Simulation summary

crystal	space group	expt.	method	result
La(CN₂)F	Cmcm, no. 63	-	DFT (r2SCAN)	ρ 4.95 g/cm3; signed distance to the hull of all other phases (positive above) -18 meV/atom; cohesive energy 6.30 eV/atom
BaSrIr	P2₁/m, no. 11	-	r2SCAN+rVV10	ρ 5.78 g/cm3; signed distance to the hull of all other phases (positive above) 43 meV/atom; cohesive energy 4.11 eV/atom; density of states at the Fermi energy 0.74 per eV per atom
Rh₁₅Te₁₆	P2/m, no. 10	-	DFT (r2SCAN)	ρ 9.35 g/cm3; signed distance to the hull of all other phases (positive above) 42 meV/atom; cohesive energy 4.17 eV/atom; density of states at the Fermi energy 0.56 per eV per atom
CePt₂In₂	P2₁/m, no. 11	-	r2SCAN+rVV10	ρ 12.14 g/cm3; signed distance to the hull of all other phases (positive above) -15 meV/atom; cohesive energy 5.27 eV/atom; density of states at the Fermi energy 0.71 per eV per atom
BaLaO	P4/nmm, no. 129	-	r2SCAN+rVV10	ρ 4.21 g/cm3; signed distance to the hull of all other phases (positive above) 52 meV/atom; cohesive energy 5.14 eV/atom; density of states at the Fermi energy 0.62 per eV per atom
ZnIn2Se4	I-4	density 5.44 g/cm³ (defect chalcopyrite)	r2SCAN+rVV10	ρ 5.41 g/cm3; signed distance to the hull of all other phases (positive above) -19 meV/atom; cohesive energy 3.28 eV/atom
Zr₈N₅	R3̄m, no. 166	-	DFT (r2SCAN)	ρ 6.83 g/cm3; signed distance to the hull of all other phases (positive above) 31 meV/atom; cohesive energy 6.86 eV/atom; density of states at the Fermi energy 0.53 per eV per atom
Y₅Zr₃N₈	R3̄m, no. 166	-	DFT (r2SCAN)	ρ 6.39 g/cm3; signed distance to the hull of all other phases (positive above) 4 meV/atom; cohesive energy 6.72 eV/atom; density of states at the Fermi energy 0.21 per eV per atom
Mg₃₆CoIr₁₇	P4/mmm, no. 123	-	DFT (r2SCAN)	ρ 7.81 g/cm3; cohesive energy 3.79 eV/atom; density of states at the Fermi energy 0.31 per eV per atom
ordered ZnSiSb₀.₅As₁.₅	C2, no. 5	-	DFT (r2SCAN)	ρ 4.84 g/cm3; signed distance to the hull of all other phases (positive above) 32 meV/atom; cohesive energy 3.12 eV/atom
Sr₇Cu₁₆MgO₂₄	Cm, no. 8	-	r2SCAN+U	ρ 5.45 g/cm3
CdMoTeO6	P-421m	density 5.59 g/cm³ (tetragonal, directly measured density)	r2SCAN+D4	ρ 5.69 g/cm3; signed distance to the hull of all other phases (positive above) 1 meV/atom
TiPt8	I4/mmm	-	DFT (r2SCAN)	ρ 19.59 g/cm3; signed distance to the hull of all other phases (positive above) -38 meV/atom; cohesive energy 6.06 eV/atom; density of states at the Fermi energy 0.97 per eV per atom
L12 scandium trialuminide	-	density 3.032 g/cm³ (X-ray density)	DFT (r2SCAN)	ρ 3.07 g/cm3; signed distance to the hull of all other phases (positive above) -81 meV/atom; cohesive energy 4.18 eV/atom; density of states at the Fermi energy 0.30 per eV per atom
Bi₂In₂Te₅	P3̄m1, no. 164	-	vdW-DF-cx	ρ 7.44 g/cm3; signed distance to the hull of all other phases (positive above) 50 meV/atom; density of states at the Fermi energy 0.46 per eV per atom
Bi₆UO₁₂	R3̄, no. 148	-	DFT (r2SCAN)	ρ 8.96 g/cm3; signed distance to the hull of all other phases (positive above) -13 meV/atom; cohesive energy 4.55 eV/atom